Simulation summary

RhSb [P63/mmc]; HISS; min. optical phonon freq. at Γ (imag. as negative): 111.6 cm^-1
Ni2SnSb [P-6m2]; TPSS; density of states within about 0.4 eV of the Fermi energy: 0.471 states/eV per atom
Cd2Ge2AsP3 [C2]; DFT (r2SCAN); D_calc: 4.829 g cm⁻³; mean NN distance: 2.405 angstrom; lattice constant a: 12.36 angstrom; lattice constant b: 5.794 angstrom; lattice constant c: 5.835 angstrom; β (conventional cell): 117.7 degrees
LaGaSiN [P4/nmm]; PET-OMat-S (machine-learned potential); shear modulus (VRH average): 22.52 GPa; Hill Young's modulus EH: 61.77 GPa; elastic stiffness coefficient c11: 87.88 GPa; elastic stiffness coefficient c12: 60.12 GPa; elastic stiffness coefficient c13: 78.13 GPa; elastic stiffness coefficient c33: 169.0 GPa